First-principles data

Q: What does GFN1-xTB (tight binding) give for In4NP2As [R3m]?
A: The polycrystalline shear modulus in the Voigt-Reuss-Hill approximation is 15.88 GPa, the VRH Young's modulus is 43.82 GPa, the elastic stiffness coefficient c11 is 91.22 GPa, the elastic stiffness coefficient c12 is 46.77 GPa, the elastic stiffness coefficient c13 is 42.40 GPa and the elastic stiffness coefficient c33 is 102.3 GPa.